Computed values

Hf4NbN4 [No. 87]; r2SCAN+SOC; density of states within about 0.2 eV of the Fermi level 0.301 states/eV per atom
Sc4IrCo3 [No. 123]; GGA-PBEsol (remark: doubtful: the average over energy may be far from the value at the Fermi level itself, and can even change the other way); density of states within about 0.2 eV of the Fermi level 0.433 states/eV per atom
ScAuPb5 [No. 123]; DFT-LDA; density of states within about 0.2 eV of the Fermi level 0.667 states/eV per atom
Sn2Pb3Si3 [No. 38], (001) biaxial strain, ε = +0.75%; TM (remark: doubtful: the k-mesh, or the interpolation on it, may be too coarse); density of states within about 0.2 eV of the Fermi level 0.144 states/eV per atom
AlB2-type tantalum diboride [No. 191], -0.5% [0001] uniaxial strain; WC; density of states within about 0.2 eV of the Fermi level 0.333 states/eV per atom; mean Fermi velocity 8.753 10⁵ m/s
RuIrNi2Al4 [No. 25], (001) biaxial strain, ε = +2.25%; r²SCAN (remark: doubtful: the k-mesh, or the interpolation on it, may be too coarse); density of states within about 0.2 eV of the Fermi level 0.404 states/eV per atom
CoCu4In3 [No. 156]; DFT-LDA; density of states within about 0.2 eV of the Fermi level 0.609 states/eV per atom; spin polarisation near the Fermi level -47.34 %; largest spin moment on one atom 1.623 μB
MAX-phase Zr2InN, +1% [0001] uniaxial strain; HISS; density of states within about 0.2 eV of the Fermi level 0.343 states/eV per atom; energy relative to the unstrained cell 1.220 meV/atom; uniaxial stress, positive in tension 1.836 GPa
HgCu5 [No. 189]; WC; density of states within about 0.2 eV of the Fermi level 0.287 states/eV per atom
Ag2SnSbSe4 [P2/m], -1.2% biaxial strain in the (001) plane; v2-sregTM; density of states within about 0.2 eV of the Fermi level 0.210 states/eV per atom
Sr2Zn4Ga3Sn [No. 115]; TPSS; density of states within about 0.2 eV of the Fermi level 0.351 states/eV per atom
cobalt diselenide [No. 12]; GAM; density of states within about 0.2 eV of the Fermi level 0.418 states/eV per atom